Computed values

According to PET-OMat-S (machine-learned potential), tetragonal Mo6Mn4CoPd (I4/mmm) has a C44 of 91.96 GPa, a Poisson's ratio νH in the Hill approximation of 0.359, a longitudinal sound velocity vl (polycrystalline) of 5.866 km/s, a polycrystalline shear wave velocity of 2.748 km/s and a Debye temperature from elastic constants of 384.9 K.
According to rev-vdW-DF2, tetragonal Ni2AuIn (P4/mmm) (at the lattice parameters of Pd2AuIn) (remark: without LO-TO splitting) has a highest-frequency Γ mode without LO–TO splitting of 146 cm-1.
According to DFT (LDA), monoclinic Zr4VWN6 (C2/m) (remark: not the ground state) has a near-Fermi-level density of states (DOS, window half-width ≈ 0.4 eV) of 0.443 states/eV per atom, a spin polarization P close to the Fermi level of 16.31 % and a maximum site-projected spin moment of 1.278 μB.
According to DFT-HSE06, hexagonal Ti2RhPtZn2 (P-6m2) has a cell volume per atom of 14.6 Å³/atom.
At the r²SCAN+D3(BJ) level, monoclinic Sr2H4SeS3 (Cm) shows a lowest ω_opt(Γ) (< 0 if imaginary) of 18.23 cm-1.
According to PET-OMAD-S (machine-learned potential), orthorhombic Ta5Sn (Cmmm) has a cell volume per atom of 18.1 Å³/atom.
According to PBEsol+SOC, tetragonal FeCu2Ga4 (I4/mmm) (at the lattice parameters of FeCu2Al4) has a net magnetization of 0.08 μB/atom.
According to DFT-HSE06, tetragonal K3Au2I (P4/mmm) has a calculated electronic band gap of 0.52 eV.
At the GAM level, orthorhombic TiNbCu4Al2 (Pmm2) shows a cell volume per atom of 14.4 Å³/atom.
At the DFT-PBEsol level, tetragonal TaIr (I41/amd) shows a Debye temperature from elastic constants of 300.3 K.
At the PBE0 level, zincblende CdSe (F-43m) ((110) in-plane biaxial strain of -1%) shows a calculated smallest valence-to-conduction band gap at the same k-point of 1.874 eV. Experimentally, unstrained CdSe (zincblende, F-43m) has a band gap of 1.7 eV (300 K).
According to DFT-r2SCAN, rhombohedral LaCo4Al3 (R-3m) has a lowest ω_opt(Γ) (< 0 if imaginary) of 85.07 cm-1.